## Fe4Pt5Pd in P4/mmm
MS-B86bl results
density of states within about 0.4 eV of the Fermi energy: 0.760 states/eV per atom
spin polarization near the Fermi level: -32.98 %
maximum spin magnetic moment on a single atom: 3.186 μ_B

## CrGeO4 in I41md, neutral O vacancy (next to 2 Cr and 1 Ge), 36-atom cell
r²SCAN results
density of states within about 0.4 eV of the Fermi energy: 0.198 states/eV per atom
spin polarization near the Fermi level: 100 %
cell spin magnetic moment: 14 μ_B
maximum spin magnetic moment on a single atom: 2.124 μ_B

## triclinic Sc₂Mo₂BC₂ in P1
DFT-LDA results
density of states within about 0.4 eV of the Fermi energy: 0.488 states/eV per atom

## monoclinic La₆Sb₃As₂Te in C2/m, neutral As vacancy, cell size N_atoms = 36
GGA-PBEsol results
density of states within about 0.4 eV of the Fermi energy: 0.394 states/eV per atom

## NbMo3As6 in Cm, neutral Nb-on-As antisite (site 6 of 6), 30-atom cell
TM results
density of states within about 0.4 eV of the Fermi energy: 0.471 states/eV per atom

## tetragonal Au₅AgGa in P4/mmm, neutral Ga on the Ag site, cell size N_atoms = 28
HSE results
density of states within about 0.4 eV of the Fermi energy: 0.257 states/eV per atom

## orthorhombic Ta₃GeN in Cmcm
r2SCAN+SOC results
density of states within about 0.4 eV of the Fermi energy: 0.399 states/eV per atom

## Sr4Zn3Ga in Pmm2, neutral Ga interstitial, 32-atom cell
HSE12 results
density of states within about 0.4 eV of the Fermi energy: 0.591 states/eV per atom